First-principles data

The band of the antisymmetric N-C stretch of CH2 bonded to C and N (mixed with the skeletal bend at CH2 bonded to two C; one mode per cell) at the reacting site after the step O-H* + SiMe3(NC4H8) → O-SiMe2(NC4H8)* + CH4 on α-cristobalite SiO2(101) slab bearing 4.9 single silanols (≡Si-OH) per square nanometer of surface (A_cell = 1.6 nm²) was studied in r2SCAN+rVV10 (remark: not checked against measurements; the product may have lower forms), where its per-cell infrared absorption intensity for light polarized normal to the surface equals 20 km/mol.